DFT results

According to r2SCAN+D3(BJ)-ATM+SOC, a neutral Au vacancy in CaAu (Cmcm) (24-atom supercell, Au-rich conditions) (remark: doubtful: it includes the strain energy of another functional's geometry) has a defect formation energy of 1.68 eV.
According to HISS, NdIr$_2$Ge$_2$ (P4/nmm) has a computed E$_g$ of 0.00 eV.